rev-vdW-DF2 gives an ordered monolayer of the amine C8H19N (R-NH2 → RNH2*, R = octyl) on bare hexagonal La2O3(0001) (2.99 molecules per nm², 2 per cell) (remark: this kind of calculation missed its lab check) a monolayer thickness (from the uncoated surface's top atom to the molecules', not counting H) of 7.5 Å.

rev-vdW-DF2 gives an ordered monolayer of the phosphonic acid C6H7O3P (R-PO(OH)2 → RPO3* + H2, R = phenyl) on clean Pt(111) (grafting density 4.28 molecules/nm², 2 per simulation cell) (remark: this kind of calculation missed its lab check) a monolayer thickness (from the uncoated surface's top atom to the molecules', not counting H) of 7.1 Å.

rev-vdW-DF2 gives an ordered monolayer of the thiol C6H6S (R-SH → RS* + H*, R = phenyl, H* on a surface anion) on adsorbate-free wurtzite-structure ZnO(101̄0) (grafting density 2.98 molecules/nm², 1 per simulation cell) (remark: this kind of calculation missed its lab check) a monolayer thickness (from the uncoated surface's top atom to the molecules', not counting H) of 4.4 Å.

rev-vdW-DF2 gives an ordered monolayer of the thiol C12H10S (R-SH → RS* + ½ H2, R = biphenyl-4-yl) on bare Co(0001) (3.81 molecules per nm², 2 per cell) (remark: this kind of calculation missed its lab check) a monolayer thickness (from the uncoated surface's top atom to the molecules', not counting H) of 8.9 Å.

rev-vdW-DF2 predicts that an ordered monolayer of the phosphonic acid C6H2F5O3P (R-PO(OH)2 → RPO3H* + ½ H2, R = pentafluorophenyl) on clean Mo(110) (grafting density 4.09 molecules/nm², 2 per simulation cell) (remark: this kind of calculation missed its lab check) has a monolayer thickness (from the uncoated surface's top atom to the molecules', not counting H) of 8.7 Å.

rev-vdW-DF2 gives an ordered monolayer of the carboxylic acid C5H10O2 (R-COOH → RCOO* + ½ H2, R = butyl) on unmodified ZrN (100) surface (grafting density 3.82 molecules/nm², 2 per simulation cell) (remark: this kind of calculation missed its lab check) a monolayer thickness (from the uncoated surface's top atom to the molecules', not counting H) of 6.0 Å.

rev-vdW-DF2 predicts that an ordered monolayer of the alkyne C8H6 (R-C≡CH → RCC* + ½ H2, R = phenyl) on clean Ni(111) (grafting density 3.21 molecules/nm², 1 per simulation cell) (remark: this kind of calculation missed its lab check) has a monolayer thickness (from the uncoated surface's top atom to the molecules', not counting H) of 4.9 Å.

rev-vdW-DF2 gives an ordered monolayer of the amine C8H19N (R-NH2 → RNH2*, R = octyl) on bare Ta(110) (3.72 molecules per nm², 2 per cell) (remark: this kind of calculation missed its lab check) a monolayer thickness (from the uncoated surface's top atom to the molecules', not counting H) of 9.0 Å.

rev-vdW-DF2 predicts that an ordered monolayer of the phosphonic acid C4H11O3P (R-PO(OH)2 → RPO3H* + ½ H2, R = butyl) on clean Re(0001) (grafting density 5.08 molecules/nm², 1 per simulation cell) (remark: this kind of calculation missed its lab check) has a monolayer thickness (from the uncoated surface's top atom to the molecules', not counting H) of 7.5 Å.

rev-vdW-DF2 predicts that an ordered monolayer of the phosphonic acid C4H11O3P (R-PO(OH)2 → RPO3H* + H*, R = butyl, H* on a surface anion) on bare tetragonal SrTiO3(001), TiO2-ended (grafting density 3.3 molecules/nm², 1 per simulation cell) (remark: this kind of calculation missed its lab check) has a monolayer thickness (from the uncoated surface's top atom to the molecules', not counting H) of 5.6 Å.

rev-vdW-DF2 gives an ordered monolayer of the carboxylic acid C12H22O2 (R-COOH → RCOO* + H*, R = undec-10-enyl, H* on a surface anion) on bare monoclinic HfO2(001) (3.79 molecules per nm², 1 per cell) (remark: this kind of calculation missed its lab check; includes a rearrangement of the surface) a monolayer thickness (from the uncoated surface's top atom to the molecules', not counting H) of 11.0 Å.

rev-vdW-DF2 gives an ordered monolayer of the phosphonic acid C10H6F17O3P (R-PO(OH)2 → RPO3H* + ½ H2, R = 1H,1H,2H,2H-perfluorodecyl) on bare Rh(111) (2.68 molecules per nm², 1 per cell) (remark: this kind of calculation missed its lab check) a monolayer thickness (from the uncoated surface's top atom to the molecules', not counting H) of 13.0 Å.

rev-vdW-DF2 predicts that an ordered monolayer of the phosphonic acid C8H19O3P (R-PO(OH)2 → RPO3H* + H*, R = octyl, H* on a surface anion) on bare MgO(100) (3.79 molecules per nm², 1 per cell) (remark: this kind of calculation missed its lab check) has a monolayer thickness (from the uncoated surface's top atom to the molecules', not counting H) of 9.8 Å.

rev-vdW-DF2 predicts that an ordered monolayer of the phosphonic acid C18H39O3P (R-PO(OH)2 → RPO3H* + H*, R = octadecyl, H* on a surface anion) on pristine (110) surface of rutile TiO₂ (grafting density 3.49 molecules/nm², 2 per simulation cell) (remark: this kind of calculation missed its lab check; sensitive to the slab's thickness; protons moved, so the layer isn't quite the equation's product) has a monolayer thickness (from the uncoated surface's top atom to the molecules', not counting H) of 16.2 Å.

rev-vdW-DF2 predicts that an ordered monolayer of the thiol C11H25NS (R-SH → RS* + H*, R = 11-aminoundecyl, H* on a surface anion) on unmodified GaN (101̄0) surface (grafting density 3.04 molecules/nm², 1 per simulation cell) (remark: this kind of calculation missed its lab check) has a monolayer thickness (from the uncoated surface's top atom to the molecules', not counting H) of 9.8 Å.

rev-vdW-DF2 gives an ordered monolayer of the carboxylic acid C12H22O2 (R-COOH → RCOO* + ½ H2, R = undec-10-enyl) on clean Ag(111) (grafting density 3.97 molecules/nm², 2 per simulation cell) (remark: this kind of calculation missed its lab check) a monolayer thickness (from the uncoated surface's top atom to the molecules', not counting H) of 12.2 Å.

rev-vdW-DF2 gives an ordered monolayer of the carboxylic acid C13H10O2 (R-COOH → RCOO* + ½ H2, R = biphenyl-4-yl) on bare NiAl(110) (3.46 molecules per nm², 2 per cell) (remark: this kind of calculation missed its lab check) a monolayer thickness (from the uncoated surface's top atom to the molecules', not counting H) of 10.1 Å.

rev-vdW-DF2 predicts that an ordered monolayer of the sulfonic acid C6H6O3S (R-SO3H → RSO3* + ½ H2, R = phenyl) on unmodified TiN (100) surface (grafting density 4.48 molecules/nm², 2 per simulation cell) (remark: this kind of calculation missed its lab check) has a monolayer thickness (from the uncoated surface's top atom to the molecules', not counting H) of 6.6 Å.

rev-vdW-DF2 predicts that an ordered monolayer of the carboxylic acid C7HF5O2 (R-COOH → RCOO* + H*, R = pentafluorophenyl, H* on a surface anion) on bare (0001)-oriented α-Al₂O₃ substrate (grafting density 2.56 molecules/nm², 1 per simulation cell) (remark: this kind of calculation missed its lab check) has a monolayer thickness (from the uncoated surface's top atom to the molecules', not counting H) of 6.9 Å.

rev-vdW-DF2 predicts that an ordered monolayer of the amine C4H11N (R-NH2 → RNH2*, R = butyl) on clean Cu(110) (grafting density 4.46 molecules/nm², 2 per simulation cell) (remark: this kind of calculation missed its lab check) has a monolayer thickness (from the uncoated surface's top atom to the molecules', not counting H) of 6.3 Å.

rev-vdW-DF2 gives an ordered monolayer of the thiol C8H18S (R-SH → RS* + ½ H2, R = octyl) on unmodified RuAl (110) surface (grafting density 5.32 molecules/nm², 2 per simulation cell) (remark: this kind of calculation missed its lab check; r2SCAN+rVV10's magnetism here may be an artefact) a monolayer thickness (from the uncoated surface's top atom to the molecules', not counting H) of 11.7 Å.

rev-vdW-DF2 gives an ordered monolayer of the aminosilane C8H21NSi (O-H* + R-SiMe2(NMe2) → O-SiMe2R* + HNMe2, R = butyl) on hydroxylated monoclinic ZrO2(-111), with 4.5 bridging OH per nm² (2.25 molecules per nm², 1 per cell) (remark: this kind of calculation missed its lab check; includes a rearrangement of the surface) a monolayer thickness (from the uncoated surface's top atom to the molecules', not counting H) of 4.0 Å.

rev-vdW-DF2 predicts that an ordered monolayer of the thiol C4H10S (R-SH → RS* + H*, R = butyl, H* on a surface anion) on bare AlN(10-10) (3.24 molecules per nm², 1 per cell) (remark: this kind of calculation missed its lab check) has a monolayer thickness (from the uncoated surface's top atom to the molecules', not counting H) of 5.3 Å.

rev-vdW-DF2 predicts that an ordered monolayer of the phosphonic acid C11H26NO3P (R-PO(OH)2 → RPO3H* + H*, R = 11-aminoundecyl, H* on a surface anion) on WO₃(001) (monoclinic, clean surface) (grafting density 3.69 molecules/nm², 2 per simulation cell) (remark: this kind of calculation missed its lab check; protons moved, so the layer isn't quite the equation's product) has a monolayer thickness (from the uncoated surface's top atom to the molecules', not counting H) of 11.3 Å.